Q: What does r²SCAN give for Sr₃TaNbO₈ (#160) (remark: doubtful: the cell and its end members may not have kept one structure)?
A: The energy of mixing from Sr3Ta2O8 and Sr3Nb2O8 in the R-3m structure is 0.041 meV/atom.